According to GGA-PBEsol, a neutral Mg-on-Ga antisite (8-fold site) in MgRu4FeGa2 (space group P4/mmm) (32-atom cell) (remark: not the ground state) has an avg. 1NN radial relaxation around the defect (+ outward, − inward) of 0.038 Å and a maximum host-atom displacement of 0.038 Å.

At the r²SCAN level, V_Ta^{×} (next to 6 Ru and 8 Ta) in Ta2Ru (space group No. 63) (36-atom cell) shows an avg. 1NN radial relaxation around the defect (+ outward, − inward) of -0.021 Å and a maximum host-atom displacement of 0.111 Å.

According to r²SCAN, V_Bi^{×} in Cs2LiBi (space group No. 63) (32-atom cell) has an avg. 1NN radial relaxation around the defect (+ outward, − inward) of 0.066 Å and a maximum host-atom displacement of 0.156 Å.

At the r²SCAN level, Co_Mo^{×} in TaMoCo5Al (space group No. 38) (32-atom cell) (remark: doubtful) shows an avg. 1NN radial relaxation around the defect (+ outward, − inward) of -0.037 Å and a maximum host-atom displacement of 0.104 Å.

According to r²SCAN, V_Ga^{×} in ordered In0.25Ga0.25Al0.5P (space group No. 160) (32-atom cell) has an avg. 1NN radial relaxation around the defect (+ outward, − inward) of 0.018 Å and a maximum host-atom displacement of 0.051 Å.

At the r²SCAN level, V_Cu^{×} in Ni7Cu2 (space group No. 162) (27-atom cell) shows an avg. 1NN radial relaxation around the defect (+ outward, − inward) of -0.029 Å and a maximum host-atom displacement of 0.039 Å.

According to r²SCAN, a neutral Sc-on-Zn antisite in ScPt2Zn3 (space group P6/mmm) (36-atom cell) has an avg. 1NN radial relaxation around the defect (+ outward, − inward) of 0.081 Å and a maximum host-atom displacement of 0.178 Å.

According to HSE06, Cd_Ba^{×} in Ba2CdTeO6 (space group No. 148) (30-atom cell) has an avg. 1NN radial relaxation around the defect (+ outward, − inward) of 0.002 Å and a maximum host-atom displacement of 0.485 Å.

At the r²SCAN level, Pt_Ca^{×} in CaYPt2 (space group No. 123) (32-atom cell) shows an avg. 1NN radial relaxation around the defect (+ outward, − inward) of -0.094 Å and a maximum host-atom displacement of 0.171 Å.

At the r²SCAN level, V_Sr^{×} in Sr2Au7Zn (space group No. 115) (30-atom cell) shows an avg. 1NN radial relaxation around the defect (+ outward, − inward) of -0.030 Å and a maximum host-atom displacement of 0.082 Å.

According to r²SCAN, a neutral Ga vacancy in LaGa3 (space group P63/mmc) (24-atom cell) has an avg. 1NN radial relaxation around the defect (+ outward, − inward) of -0.055 Å and a maximum host-atom displacement of 0.071 Å.

At the r²SCAN level, V_Rh^{×} (site 3 of 4) in Ti2Rh9Zn (space group No. 123) (48-atom cell) shows an avg. 1NN radial relaxation around the defect (+ outward, − inward) of -0.035 Å and a maximum host-atom displacement of 0.043 Å.

According to GGA-PBEsol, a neutral Zn-on-U antisite in cubic double perovskite Ba2O6UZn (supercell size: 40 atoms) has an avg. 1NN radial relaxation around the defect (+ outward, − inward) of 0.003 Å and a maximum host-atom displacement of 0.199 Å.

According to r²SCAN, V_Ni^{×} in Hf2NiAl3 (space group No. 166) (24-atom cell) has an avg. 1NN radial relaxation around the defect (+ outward, − inward) of 0.002 Å and a maximum host-atom displacement of 0.060 Å.

According to r²SCAN, V_N^{×} (site 3 of 3) in Mg2MnGaN4 (space group No. 31) (32-atom cell) has an avg. 1NN radial relaxation around the defect (+ outward, − inward) of 0.039 Å and a maximum host-atom displacement of 0.164 Å.

At the GGA-PBEsol level, a neutral In-on-Sn antisite (next to 3 Ag, 3 In and 6 Sn) in Ag3In7Sn2 (space group P3m1) (36-atom cell) shows an avg. 1NN radial relaxation around the defect (+ outward, − inward) of -0.013 Å and a maximum host-atom displacement of 0.060 Å.

According to r²SCAN, V_N^{×} (site 4 of 4) in HfZr6N7 (space group No. 12) (28-atom cell) has an avg. 1NN radial relaxation around the defect (+ outward, − inward) of 0.043 Å and a maximum host-atom displacement of 0.061 Å.

At the r²SCAN level, V_Sn^{×} (site 2 of 2) in SnGe5 (space group No. 8) (36-atom cell) shows an avg. 1NN radial relaxation around the defect (+ outward, − inward) of -0.425 Å and a maximum host-atom displacement of 0.605 Å.

At the r²SCAN level, V_Mn^{×} (site 1 of 4) in Ti3Mn8Al (space group No. 156) (36-atom cell) (remark: doubtful) shows an avg. 1NN radial relaxation around the defect (+ outward, − inward) of -0.110 Å and a maximum host-atom displacement of 0.116 Å.

At the GGA-PBEsol level, V_Fe^{×} (site 1 of 4) in Fe9Pt2Ni (space group No. 123) (48-atom cell) shows an avg. 1NN radial relaxation around the defect (+ outward, − inward) of -0.055 Å and a maximum host-atom displacement of 0.158 Å.

According to r²SCAN, Ag_Al^{×} (site 3 of 3) in YAg7Al5 (space group No. 5) (26-atom cell) has an avg. 1NN radial relaxation around the defect (+ outward, − inward) of 0.035 Å and a maximum host-atom displacement of 0.142 Å.

At the r²SCAN level, Te_Hg^{×} (site 2 of 4) in Hg6SeTe5 (space group No. 3) (24-atom cell) shows an avg. 1NN radial relaxation around the defect (+ outward, − inward) of 0.142 Å and a maximum host-atom displacement of 0.246 Å.

At the r²SCAN level, V_Na^{×} (site 1 of 2) in Na2CdPbO4 (space group No. 10) (32-atom cell) shows an avg. 1NN radial relaxation around the defect (+ outward, − inward) of 0.099 Å and a maximum host-atom displacement of 0.128 Å.

According to r²SCAN, V_C^{×} (site 6 of 8) in Ti3Si5C8 (space group No. 6) (32-atom cell) has an avg. 1NN radial relaxation around the defect (+ outward, − inward) of -0.086 Å and a maximum host-atom displacement of 0.114 Å.